HSE run on HfSn4Se7Te3 (P3m1) (remark: doubtful: it includes the strain energy of another functional's geometry) finished: formation energy = -0.50 eV per atom
HSE run on AgCdAlTe3 (Cm, No. 8), -0.8% (001) biaxial strain finished: lattice constant a = 14.81 Å, lattice constant b = 4.417 Å, lattice constant c = 6.533 Å, density = 5.431 g/cm³, mean distance to the nearest neighbour = 2.671 Å, shortest distance from Cd to its first shell of neighbours = 2.801 Å
M08-SO run on Pb3SeTe2 (P-3m1) finished: theoretical band gap = 2.69 eV
HISS+SOC run on TiMo15 (Pm-3m) (remark: doubtful) finished: density of states within about 0.4 eV of the Fermi level = 0.365 states/eV per atom
PBEsol+DMFT run on PtCoAl (C2/m) finished: largest lasting moment of a d shell in the paramagnet = 1.094 μB, largest instantaneous moment of a d shell = 1.652 μB, mass enhancement of the quasiparticles = 2.636
rev-vdW-DF2 run on Sc2Si4O11 (P-1, No. 2), [100] axis strained uniaxially by -0.8% (remark: doubtful) finished: hole mass (harmonic mean over directions) = 5.902 m_e
HSE run on Ca2ZrTiO6 (P4/mmm, No. 123) (remark: doubtful: it includes the strain energy of another functional's geometry) finished: formation energy = -3.25 eV per atom
PET-OMat-S (machine-learned potential) run on HfNb3N2 (P4mm) finished: lowest optical phonon at the zone centre (negative if imaginary) = 108.5 cm⁻¹
GFN1-xTB (tight binding) run on NbWMoS6 (P3m1, No. 156), [11-20] axis strained uniaxially by +3% (remark: doubtful: it relaxed to a cell whose proportions differ from the given one's by over 8%) finished: theoretical band gap = 0.00 eV
GGA-PBEsol run on FePtP6 (C2/m, No. 12) finished: density of states within about 0.4 eV of the Fermi level = 0.094 states/eV per atom
r²SCAN run on TiC (P-6m2, No. 187) (remark: doubtful: the cell is unstable against strain in DFT) finished: elastic constant C11 = 382.0 GPa, elastic constant C12 = 90.53 GPa, elastic constant C13 = 161.9 GPa, elastic constant C33 = 456.3 GPa, elastic constant C44 = -86.05 GPa
GGA-PBEsol run on NaAg2YCl6 (R3, No. 146) finished: hole mass (harmonic mean over directions) = 1.602 m_e, shear modulus (Hill average) = 7.09 GPa, Young's modulus (Hill average) = 19.89 GPa, elastic constant C11 = 43.46 GPa, elastic constant C12 = 29.45 GPa
GGA-PBEsol run on Sr2HfNiO6 (P4/mmm), P4/mmm order with 67% unlike pairs finished: theoretical band gap = 0.00 eV
EAM (force field) run on Pd2Cu5 (C2/c, No. 15) finished: volume = 12.9 Å³ per atom
SevenNet-l3i5 (machine-learned potential) run on Re5Al (Cmmm) finished: lowest optical phonon at the zone centre (negative if imaginary) = 32.68 cm⁻¹
r2SCAN+D3(BJ) run on C32H30O8S2 (P-1, No. 2), pressurized to 1.5 GPa (remark: doubtful: the cell isn't fully relaxed) finished: hole mass (harmonic mean over directions) = 5.796 m_e
r²SCAN run on CoPt4Fe3 (I4/mmm) (remark: not the ground state) finished: Poisson's ratio (Hill average) = 0.318, longitudinal speed of sound in a polycrystal = 4.699 km/s, transverse speed of sound in a polycrystal = 2.427 km/s, elastic Debye temperature = 337.2 K
LAK run on Ca4Mg2As2BiSb (Cm, No. 8), [001] axis strained uniaxially by +1% finished: hole mass (harmonic mean over directions) = 0.403 m_e
rVV10 run on VPt2SSe5 (P3m1), on the lattice of TaPt2SSe5 finished: density of states within about 0.2 eV of the Fermi level = 0.380 states/eV per atom, spin polarisation near the Fermi level = 65.31 %, shear modulus (Hill average) = 17.49 GPa, Young's modulus (Hill average) = 45.03 GPa, elastic constant C11 = 113.4 GPa, elastic constant C12 = 49.72 GPa
PET-MAD-S 1.6 (machine-learned potential) run on Sr2PtHg (R3m, No. 160) finished: elastic constant C44 = 12.20 GPa, Poisson's ratio (Hill average) = 0.348, longitudinal speed of sound in a polycrystal = 2.753 km/s, transverse speed of sound in a polycrystal = 1.330 km/s, elastic Debye temperature = 134.3 K
MACE-MPA-0 (machine-learned potential) run on MgYRh2Si2 (P-3m1, No. 164) finished: lowest optical phonon at the zone centre (negative if imaginary) = 112.5 cm⁻¹
LDA run on Ir4CoAl5 (P4/mmm) finished: density of states within about 0.2 eV of the Fermi level = 0.253 states/eV per atom, largest spin moment on one atom = 0.000 μB
r²SCAN run on HfZrAg (P4/mmm) finished: density of states within about 0.4 eV of the Fermi level = 0.539 states/eV per atom
GGA-PBEsol run on LiZn2AlSe4 (I-4, No. 82) finished: mean electron effective mass = 0.16 electron masses
r2SCAN+D4 run on CH3SiNO (Pnma, No. 62), pressurized to 4 GPa finished: volume = 9.9 Å³ per atom
r²SCAN run on Ba2HgAs2 (Cmc21, No. 36), biaxially strained by -2.4% in the (001) plane, cell otherwise fixed finished: mean in-plane stress, positive in tension = -2.549 GPa
GGA-PBEsol run on Ti5MoRu4 (P4/mmm, No. 123) finished: volume = 14.4 Å³ per atom
HSE run on Au3Sc3S3Te2Se (Cm, No. 8) finished: theoretical band gap = 0.90 eV
GFN1-xTB (tight binding) run on corundum-type Ti2O3 (R-3c), +3% uniaxial strain along [1-100], other dimensions held finished: theoretical band gap = 0.00 eV [expt.: unstrained Ti2O3 (R-3c): band gap 0.1 eV]
PBEsol+DMFT run on TiWMoSe6 (P3m1, No. 156) finished: largest lasting moment of a d shell in the paramagnet = 0.037 μB, largest instantaneous moment of a d shell = 1.765 μB
r²SCAN run on Ni3Si (Pm-3m, No. 221), +2% (110) biaxial strain finished: density = 7.938 g/cm³, mean distance to the nearest neighbour = 2.418 Å, shortest distance from Si to its first shell of neighbours = 2.418 Å, longest distance from Si to its first shell of neighbours = 2.499 Å, strain normal to the (110) plane = -1.286 % [expt.: unstrained Ni3Si (cubic, Pm-3m): density 7.9 g/cm³]
PET-MAD-S 1.6+D3(BJ) (machine-learned potential) run on ScSiSe3 (R-3, No. 148), +4.5% (0001) biaxial strain finished: volume = 25.7 Å³ per atom